Computed values

Calculations on Si replacing C near the interface between nitrided SiO<sub>2</sub> and the 4H-SiC(11-20) substrate (3.8 Å into the 4H-SiC from interface 2, at a site bonded to 4 Si) with DFT-HSE06 (remark: one site in one model; this method missed its lab check) yield an optical transition level for charge +1 → 0 above E<sub>V</sub> of 4H-SiC of 0.96 eV, a lattice relaxation energy following the vertical +1 → 0 transition of 0.51 eV, an optical transition level for charge 0 → +1 above E<sub>V</sub> of 4H-SiC of 0.01 eV, a lattice relaxation energy following the vertical 0 → +1 transition of 0.44 eV and a ΔQ = (Σ m<sub>i</sub> ΔR_i²)^½ between charge states +1 and 0 of 1.1 amu^½ Å.